Calculated properties

| compound | functional | remark | result |
|---|---|---|---|
| interface between Zr0.8Nb0.2O2.1 and 4H-SiC | r2SCAN with hybrid band edges | a learned potential made the glass; this method failed a lab check: barrier for electrons | electron injection barrier 0.04 eV |
| interface between BaSi and Ge(111) | r2SCAN with HSE06 band edges | - | electron Schottky barrier 0.62 eV; hole Schottky barrier 0.04 eV |
| interface between VAu2 and InGaP2(001) | r2SCAN with HSE06 band edges | this method failed its lab check | electron Schottky barrier 0.98 eV; hole Schottky barrier 0.75 eV |
| monolayer GaSe on PdTe2 | r2SCAN+rVV10 with HSE06 band edges | this method failed a lab check: a barrier's change between two contacts, against spectra | electron Schottky barrier 1.294 eV; hole Schottky barrier 1.694 eV |
| I4/mmm TiAl3(001) on F-43m CdS(100) | r2SCAN+rVV10 with HSE06 band edges | this method failed a lab check: a barrier's change between two metals on one substrate | electron Schottky barrier 0.70 eV; hole Schottky barrier 1.41 eV |
| interface between Er5Ga3 and BeTe(001) | r2SCAN with HSE06 band edges | this method failed its lab check; 4f levels left out | electron Schottky barrier 0.77 eV; hole Schottky barrier 1.64 eV |
| interface between PdZn and α-Ga2O3(0001) | r2SCAN with HSE06 band edges | this method failed its lab check | electron Schottky barrier 1.27 eV; hole Schottky barrier 3.35 eV |
| Mg2PN3(100) contacted by PdHg(101) | r2SCAN+rVV10 with HSE06 band edges | this method failed a lab check: a barrier's change between two metals on one substrate | electron Schottky barrier 3.75 eV; hole Schottky barrier 1.40 eV |
| interface between YSe and BAs(001) | r2SCAN with HSE06 band edges | this method failed its lab check | electron Schottky barrier 1.62 eV; hole Schottky barrier 0.14 eV |
| Ta(110)/NaF(001) (rock salt type) stack | r2SCAN+rVV10 with HSE06 band edges | - | electron Schottky barrier 2.15 eV |
| SrWO4(001) contacted by Cu3Au(100) | r2SCAN+rVV10 with HSE06 band edges | this method failed a lab check: a barrier's change between two metals on one substrate | electron Schottky barrier 1.15 eV; hole Schottky barrier 4.80 eV |
| interface between YIr and GaN(10-10) | r2SCAN with HSE06 band edges | this method failed its lab check | electron Schottky barrier 0.65 eV; hole Schottky barrier 2.50 eV |
| interface between Au5Sn and InGaAs2(001) | r2SCAN with HSE06 band edges | this method failed its lab check | electron Schottky barrier 0.09 eV; hole Schottky barrier 0.43 eV |
| Ca2Nb2O7(110) contacted by CuSe2(010) | r2SCAN+rVV10 with HSE06 band edges | this method failed a lab check: a barrier's change between two metals on one substrate | electron Schottky barrier 1.37 eV; hole Schottky barrier 1.56 eV |
| Nb3Au2 on diamond(001) | r2SCAN with HSE06 band edges | this method failed its lab check | electron Schottky barrier 4.02 eV; hole Schottky barrier 1.27 eV |
| interface between IrSn2 and diamond(001) | r2SCAN with HSE06 band edges | this method failed its lab check | electron Schottky barrier 4.45 eV; hole Schottky barrier 0.85 eV |
| Sc on CdZnTe2(110) | r2SCAN with HSE06 band edges | this method failed a lab check: a barrier's change between two contacts on one III–V crystal; this method failed a lab check: a barrier's change between two nitrides or other such compounds on Si or Ge | electron Schottky barrier 0.22 eV; hole Schottky barrier 1.26 eV |
| Ni(111)/YTaO4(010) (M′-fergusonite type) stack | r2SCAN+rVV10 with HSE06 band edges | - | electron Schottky barrier 1.26 eV |
| interface between Au2Ga and Cd2SeTe(001) | r2SCAN with HSE06 band edges | this method failed its lab check | electron Schottky barrier 0.24 eV; hole Schottky barrier 0.86 eV |
| WS2(0001) contacted by TiSi2(010) (Fddd) | r2SCAN+rVV10 with HSE06 band edges | this method failed a lab check: a barrier's change between two metals on one substrate | electron Schottky barrier 0.45 eV; hole Schottky barrier 1.05 eV |
| interface between ZrxSi1−xO2 (x = 0.6) and monolayer WSe2 | r2SCAN with hybrid band edges | a learned potential made the glass; this method failed its lab check | electron injection barrier 1.179 eV; hole injection barrier 3.785 eV |
| SrZn2As2(0001) contacted by Cr(111) | r2SCAN+rVV10 with HSE06 band edges | this method failed a lab check: a barrier's change between two metals on one substrate | electron Schottky barrier 0.36 eV; hole Schottky barrier 0.73 eV |
| interface between Er and Ga2AsP(110) | r2SCAN with HSE06 band edges | this method failed a lab check: a barrier's change between two contacts on one III–V crystal; this method failed a lab check: a barrier's change between two nitrides or other such compounds on Si or Ge; 4f levels left out | electron Schottky barrier 0.77 eV; hole Schottky barrier 1.03 eV |
| interface between Rh2P and 4H-SiC(000-1) | r2SCAN with HSE06 band edges | this method failed its lab check | electron Schottky barrier 1.16 eV; hole Schottky barrier 1.97 eV |